Calculated properties

r²SCAN+U gives monoclinic CuCl2O6 (space group #4) a formation enthalpy of -0.14 eV/atom.
HSEsol predicts that tetragonal Be4CdTe5 (space group #119) has a formation enthalpy of -0.47 eV/atom.
r²SCAN+rVV10 predicts that MgAl2Te2S2 (space group R-3m) has a formation enthalpy of -1.04 eV/atom.
DFT (r2SCAN) predicts that cubic thorium monoarsenide (ThAs) (space group #225) (no spin) has a formation enthalpy of -1.60 eV/atom.
DFT (r2SCAN) predicts that GaTiOF5 (space group P1) has a formation enthalpy of -3.22 eV/atom.
r²SCAN+rVV10 gives trigonal Nb3B2 (space group #164) a formation enthalpy of -0.43 eV/atom.
vdW-DF-cx gives orthorhombic Si2Te (space group #63) a formation enthalpy of 0.04 eV/atom.
DFT (r2SCAN) predicts that V6FeGe (space group Pm-3) has a formation enthalpy of -0.21 eV/atom.
DFT (r2SCAN) gives tetragonal GaCuSiSe4 (space group #82) a formation enthalpy of -0.55 eV/atom.
DFT (r2SCAN) gives YThN2 (space group R-3m) a formation enthalpy of -1.82 eV/atom.
r²SCAN+rVV10 gives Y4Cu3Sb8 (space group P-4m2) (no spin) a formation enthalpy of -0.76 eV/atom.
r²SCAN+U predicts that tetragonal MnCu4Te4 (space group #121) has a formation enthalpy of -0.16 eV/atom.
vdW-DF3-opt2 predicts that tetragonal RuSrB (space group #129) has a formation enthalpy of -0.26 eV/atom.
DFT (r2SCAN) gives antiperovskite TlY3C a formation enthalpy of -0.64 eV/atom.
DFT (r2SCAN) gives monoclinic Nb2Y2C3 (space group #12) a formation enthalpy of -0.58 eV/atom.
r²SCAN+rVV10 gives orthorhombic Ag2GeTe2S (space group #36) a formation enthalpy of -0.09 eV/atom.
r²SCAN+rVV10 gives delta-GaSe (space group P63mc) a formation enthalpy of -0.68 eV/atom. In the lab, GaSe (phase not stated) shows a formation enthalpy of -0.82391 eV/atom (298 K).
DFT (r2SCAN) predicts that tetragonal ordered Ta0.5Nb0.5O2 (space group #80) has a formation enthalpy of -2.83 eV/atom.
DFT (r2SCAN) gives Pb3SnO8 (space group Immm) a formation enthalpy of -1.18 eV/atom.
DFT (r2SCAN) predicts that cubic Sc2N (space group #227) has a formation enthalpy of -1.42 eV/atom.
DFT (r2SCAN) gives orthorhombic ZnCa3 (space group #63) a formation enthalpy of -0.13 eV/atom.
r²SCAN+rVV10 gives monoclinic Ni3Sb2Te2 (space group #8) a formation enthalpy of -0.21 eV/atom.
r²SCAN+U gives rhombohedral VIn3O6 (space group #146) a formation enthalpy of -2.04 eV/atom.
DFT (r2SCAN) predicts that tetragonal InCu2Lu2 (space group #127) has a formation enthalpy of -0.43 eV/atom.